formula, symmetry, system, method, remark, calculated band gap [eV], experiment
Sc4CSe3, Cmmm, -, r²SCAN, -, 0.0, -
Pd2Ni3GeSi3, "Amm2, No. 38", -, HSE06, -, 0.0, -
B-Ta2O5, -, -, HSE06, -, 4.6, Ta2O5 (phase not stated): band gap 3.9 eV
BaScAu, "P4/nmm, No. 129", -, r²SCAN, -, 0.0, -
BaScAuTe3, "P2_1/m, No. 11", "(110) facet, 11.5 Å thin film", HSE06, -, 1.6, -
MgRhNiIn, "F-43m, No. 216", -, r²SCAN+rVV10, -, 0.0, -
Ti4AuZnC2, "P-6m2, No. 187", "(11-20) facet, 4.5 Å thin film", r²SCAN, -, 0.0, -
Y2Pt2Sn, "P4/mbm, No. 127", "(100) facet, 11.4 Å thin film", N12, -, 0.0, -
TiCoGe2, "P4/nmm, No. 129", -, LDA, -, 0.0, -
Rb2NaP, "P6_3/mmc, No. 194", "(10-10) facet, 9.1 Å thin film", sX-LDA, doubtful: the gap is so narrow that the bands may be crossed or inverted, 0.1, -
Cs6AgAuO2, "P-6m2, No. 187", -, PBEsol, -, 1.5, -
NaBeP, "P4/nmm, No. 129", "(101) facet, 13.0 Å thin film", PBEsol+D3(BJ), -, 0.7, -
Na2ThAs2, "P-3m1, No. 164", "(10-11) facet, 10.3 Å thin film", HSE06, -, 0.5, -
Ca2CdSb2, "Pnma, No. 62", "(010) facet, 4.6 Å thin film", HSE06, -, 1.2, -
CdGe2O5, "P-1, No. 2", "(100) facet, 9.7 Å thin film", HSEsol, -, 3.3, -
La5RuTe4, "I4/m, No. 87", "(001) facet, 9.6 Å thin film", HSE06, -, 0.0, -